Computed values

## Ga2Te5 (I4/m)
r²SCAN+rVV10 results
shear modulus G: 21 GPa
Young modulus: 49 GPa

## Bi6PdRh (Pmmn)
r²SCAN results
V/N: 29.4 Å³ per atom

## VCu2Br5(20-1) slab (Cm), slab: large
r²SCAN results
r²SCAN ΔE_ads(H): 0.55 eV
energy of adsorption of CO (r²SCAN meta-GGA): -0.05 eV
r2SCAN adsorption energy of H relative to that of CO: 0.60 eV

## VB3 (P63/mmc)
r²SCAN results
heat of formation: -0.54 eV per atom

## LiAsTeO6 (P312)
r²SCAN results
net magnetic moment μ: 0.00 μ_B/atom

## HfTl2O3 (Pnma)
r²SCAN results
incompressibility: 15 GPa

## K2Ti2O5 (C2/m)
r²SCAN results
calculated band gap Eg: 3.77 eV

## CrB-type CoY(010) slab
r²SCAN results
WF: 3.08 eV